Crystal  Space group  Case  expt.  Theory  Vacuum work function [eV]
CaMg4Zn (101) surface  Pmma  -  -  DFT-PBEsol  3.24
LaCu2Ga5 (100) surface  Immm  -  -  DFT-r2SCAN  4.08
Pr2BiN (001) surface  P4/nmm  -  -  DFT-r2SCAN  3.74
Y4MgCu (110) surface  F-43m  -  -  DFT-r2SCAN  3.27
FeCo4 (100) surface  I4/m  -  -  DFT-r2SCAN  4.31
WRh3 (10-10) surface  P63/mmc  -  -  DFT-r2SCAN  4.85
Fe7Ni2 (01-13) surface  P-3m1  -  -  DFT-r2SCAN  4.84
WFeB (101) surface  Pnma  -  -  DFT-r2SCAN  4.53
LaInO (100) surface  P4/nmm  -  -  DFT-r2SCAN  2.36
Nb3B4 (001) surface  Immm  -  Nb3B4 (Immm): work function = 3.89 eV (298 K)  DFT-r2SCAN  3.94
Pr2InN (001) surface  Cmcm  -  -  DFT-r2SCAN  2.82
RbPt4Sn12 (301) surface  Im-3  -  -  DFT-r2SCAN  3.86
Pr12Ni6Zn (100) surface  Im-3  treated as non-magnetic  -  DFT-r2SCAN  2.93
CrB-type ZrSi (010) surface  -  -  -  DFT-r2SCAN  3.14
Sc3PbO (110) surface  Pm-3m  -  -  r²SCAN+rVV10  3.38
MnGaAl2 (111) surface  P42/mnm  -  -  DFT-r2SCAN  4.30
Y3NiSn2 (201) surface  Pnma  -  -  r²SCAN+rVV10  3.80
Ce3Ta2N6 (101) surface  I4/mmm  -  -  DFT-r2SCAN  2.50
cubic Laves phase ZrCo2 (311) surface  -  -  -  DFT-r2SCAN  4.07
Li2BaPb3  P6/mmm  (11-21) surface  -  DFT-PBEsol  3.54
LiY6Ni2  Immm  (011) surface, no spin  -  DFT-PBEsol  2.99
Ti3Zn2Ga  Cmmm  (131) surface  -  DFT-PBEsol  4.40
V4Si2C (101) surface  Pbam  -  -  DFT-r2SCAN  3.67
brezinaite (Cr3S4)  -  (20-1) slab  -  DFT-r2SCAN  4.73